Calculated properties

crystal & symmetry & case & functional & calculated electronic band gap [eV] \\
\hline
CuHg2InSe4 (copper mercury indium selenide) & I-4 & (001) in-plane biaxial strain of +1% & HISS & 0.67 \\
SrRu2S4O2 & C2 & - & r2SCAN meta-GGA & 0.00 \\